First-principles data

With r²SCAN, we obtain for Ca2TaTe4 in P-1, #2 a magnetic moment per atom of 0.00 μ_B/atom.